Calculated properties

Y2Mg2Ni15 (R-3m) / r²SCAN / average Y Bader charge: 1.72 e / average Mg Bader charge: 1.56 e / average Ni Bader charge: -0.44 e
Ta4RuRh5 (P-1) / r²SCAN / average Ta Bader charge: 1.35 e / average Ru Bader charge: -0.85 e / average Rh Bader charge: -0.91 e
ScFeIn5 (P4/mmm) / r²SCAN / average Sc Bader charge: 1.39 e / average Fe Bader charge: -0.10 e / average In Bader charge: -0.26 e
ScMgCuAg (F-43m) / r²SCAN / average Sc Bader charge: 1.53 e / average Mg Bader charge: 1.54 e / average Cu Bader charge: -1.39 e / average Ag Bader charge: -1.68 e
KAgTeCl6 (P312) / r²SCAN+rVV10 / average K Bader charge: 0.87 e / average Ag Bader charge: 0.64 e / average Te Bader charge: 1.85 e / average Cl Bader charge: -0.56 e
NaTlSiF6 (P312) / r²SCAN / average Na Bader charge: 0.91 e / average Tl Bader charge: 0.94 e / average Si Bader charge: 3.41 e / average F Bader charge: -0.88 e
La2RhCuAs2O2 (P-4m2) / r²SCAN / average La Bader charge: 2.00 e / average Rh Bader charge: -0.34 e / average Cu Bader charge: 0.19 e / average As Bader charge: -0.58 e / average O Bader charge: -1.35 e
SrYBi2 (R-3m) / r²SCAN+rVV10 / average Sr Bader charge: 1.38 e / average Y Bader charge: 1.67 e / average Bi Bader charge: -1.53 e
Sc8PtAg2 (C2/m) / r²SCAN / average Sc Bader charge: 1.23 e / average Pt Bader charge: -3.71 e / average Ag Bader charge: -3.07 e
La2Pt4InAl3 (P-4m2) / r²SCAN / average La Bader charge: 1.66 e / average Pt Bader charge: -2.24 e / average In Bader charge: 0.38 e / average Al Bader charge: 1.76 e
La3Ni4Si2 (C2/m) / r²SCAN / average La Bader charge: 1.36 e / average Ni Bader charge: -0.80 e / average Si Bader charge: -0.45 e
RbCeGaS4 (P21/m) / r²SCAN+rVV10 / average Rb Bader charge: 0.84 e / average Ce Bader charge: 1.98 e / average Ga Bader charge: 1.25 e / average S Bader charge: -1.02 e
RbFeCl3 (C2/c) / r²SCAN+U / average Rb Bader charge: 0.89 e / average Fe Bader charge: 1.35 e / average Cl Bader charge: -0.75 e
Mg4P6ON12 (I-43m) / r²SCAN / average Mg Bader charge: 1.74 e / average P Bader charge: 3.65 e / average O Bader charge: -1.74 e / average N Bader charge: -2.26 e
Sr2Au2Sn3 (Cmcm) / r²SCAN / average Sr Bader charge: 1.39 e / average Au Bader charge: -0.84 e / average Sn Bader charge: -0.37 e
Fe3B7O14 (Cc) / r²SCAN+U / average Fe Bader charge: 1.65 e / average B Bader charge: 2.44 e / average O Bader charge: -1.57 e
FeNi5Zn2 (I4/mmm) / r²SCAN / average Fe Bader charge: 0.52 e / average Ni Bader charge: -0.18 e / average Zn Bader charge: 0.20 e
RbLaCdSe3 (Cmcm) / r²SCAN+rVV10 / average Rb Bader charge: 0.82 e / average La Bader charge: 1.85 e / average Cd Bader charge: 0.64 e / average Se Bader charge: -1.10 e
ScInCrF6 (C2) / r²SCAN+U / average Sc Bader charge: 2.24 e / average In Bader charge: 0.98 e / average Cr Bader charge: 1.59 e / average F Bader charge: -0.80 e
NaFe(SeO3)2 (Pnma) / r²SCAN+U / average Na Bader charge: 0.91 e / average Fe Bader charge: 2.01 e / average Se Bader charge: 2.08 e / average O Bader charge: -1.18 e
AgAlSbS4 (Imma) / r²SCAN / average Ag Bader charge: 0.46 e / average Al Bader charge: 2.35 e / average Sb Bader charge: 1.45 e / average S Bader charge: -1.07 e
ScCo3P2 (C2/m) / r²SCAN / average Sc Bader charge: 1.64 e / average Co Bader charge: -0.04 e / average P Bader charge: -0.76 e
CoRhPt2 (Cmmm) / r²SCAN / average Co Bader charge: 0.65 e / average Rh Bader charge: 0.11 e / average Pt Bader charge: -0.38 e
Pd7InP2 (I4/mmm) / r²SCAN / average Pd Bader charge: -0.12 e / average In Bader charge: 0.82 e / average P Bader charge: 0.02 e